Simulation summary

AlGa₂CuSr (space group I-4m2), Cd_Ga, 1 in 10; HSEsol; density of states N(E) averaged over approximately E_F ± 0.4 eV 0.295 states/eV per atom
Sc6As5Se (space group C2/m), neutral Sc interstitial, 36-atom cell; PBEsol; density of states N(E) averaged over approximately E_F ± 0.4 eV 0.366 states/eV per atom
CoLi₃₅O₃₆ (space group R-3m); WC (remark: doubtful); calculated largest spacing between adjacent energy levels near the Fermi level 0.612 eV
RhTi₂S₄ (space group C2/m), (001) surface plane, 10.4 Å film; r2SCAN-L; WF 5.13 eV